{"formula": "underdense amorphous InGaZnO₄ of density 4.75 g/cm³", "case": "O atom (bonded to 1 In, 1 Ga and 1 Zn at 1.83 to 2.13 Å), quenched structure 5, no defects", "xc": "r2SCAN", "remark": "such values missed their lab check; a learned potential made the glass; the sign means little, as η is near 1", "¹⁷O quadrupolar coupling constant C_Q [MHz]": 3.18, "EFG tensor asymmetry": 0.98}
{"formula": "alpha-quartz SiO₂", "sg": "No. 154", "case": "Re atom occupying a Si lattice site, charge -1, spin 2, about C2 symmetry, nucleus: O with 2 Si at 1.62 to 1.63 Å, 4.28 Å from the atom with the most spin, mean of 2 alike", "xc": "HSE06", "remark": "the ground state is unsure", "a_iso(¹⁷O) [MHz]": -0.70, "¹⁷O dipolar hyperfine coupling T (A∥ = a_iso + 2T) [MHz]": -0.32, "¹⁷O quadrupolar coupling constant C_Q [MHz]": -4.69, "asymmetry parameter of the electric-field-gradient (EFG) tensor": 0.37, "spin density integrated over the atom's Voronoi cell [electrons]": 0.006, "atomic p spin population ρ_p (PAW sphere) [electrons]": 0.004}